DFT results

V2SiO5 (I4_1/amd) | r2SCAN with the gap of HSE06, with independent particles | film's extinction coefficient k at 193 nm: 0.59 | film's refractive index n at 193 nm: 1.93
chromium tantalum oxide (Cr2Ta2O11) (P2_1/m) | r2SCAN+U with the gap of HSE06, with independent particles | film's extinction coefficient k at 193 nm: 1.24 | film's refractive index n at 193 nm: 1.94
Co (Fm-3m) | r2SCAN, with independent particles | film's extinction coefficient k at 193 nm: 1.54 | film's refractive index n at 193 nm: 1.32 | thickness for an optical density of 3 at 193 nm: 71 nm
bismuth iridium oxide (Bi5Ir2O12) (C2/m) | r2SCAN, with independent particles | film's extinction coefficient k at 193 nm: 1.55 | film's refractive index n at 193 nm: 2.36
strontium copper neptunium sulfide (Sr2Cu2NpS5) (C2/m) | r2SCAN with the gap of HSE06, with independent particles | film's extinction coefficient k at 193 nm: 1.30 | film's refractive index n at 193 nm: 2.31 | thickness for an optical density of 3 at 193 nm: 80 nm
CuAu-type LiBi | r2SCAN+rVV10, with independent particles | film's extinction coefficient k at 193 nm: 2.32 | film's refractive index n at 193 nm: 1.01
zirconium titanium oxide (ZrTi2O) (Cmmm) | r2SCAN, with independent particles | film's extinction coefficient k at 193 nm: 1.88 | film's refractive index n at 193 nm: 0.96 | thickness for an optical density of 3 at 193 nm: 60 nm
Mg4RhGa3 (Pmm2) | r2SCAN, with independent particles | film's extinction coefficient k at 193 nm: 1.85 | film's refractive index n at 193 nm: 0.54 | thickness for an optical density of 3 at 193 nm: 64 nm